## Br₆CsHgLa in P312, No. 149, P = 1 GPa
DFT-PBEsol results
volume: 37.6 Å3/atom

## zinc-blende cadmium(II) sulfide, sheared by +6.75% between the [001] and [110] axes
PBEsol+D3(BJ) results
remark: doubtful
mean electronic dielectric constant ε_∞: 6.473
orientationally averaged refractive index in the long-wavelength limit: 2.544
observed: unstrained CdS (hawleyite, F-43m): refractive index = 2.5 (at 589 nm); unstrained CdS (zincblende, F-43m): electronic permittivity = 5.27